DFT results

1. Mn2NiPt9 (P-3m1), +2.4% biaxial strain in the (0001) plane: PET-OMat-S (machine-learned potential) E_strained − E_unstrained 16.30 meV/atom, avg. in-plane stress (+ = tension) 7.063 GPa
2. WOCl₄ (tungsten tetrachloride oxide) (I4), +1% biaxial strain in the (001) plane, other dimensions held: LDA E_strained − E_unstrained 0.587 meV/atom, avg. in-plane stress (+ = tension) 0.443 GPa
3. Al₂Sr₃As₃P (C2), -1.2% uniaxial strain along [100]: BEEF-vdW E_strained − E_unstrained 0.893 meV/atom, uniaxial tensile stress (negative in compression) -0.852 GPa
4. InN (indium mononitride), -1.5% uniaxial strain along [1-100]: PET-OMat-S (machine-learned potential) E_strained − E_unstrained 1.744 meV/atom, uniaxial tensile stress (negative in compression) -2.298 GPa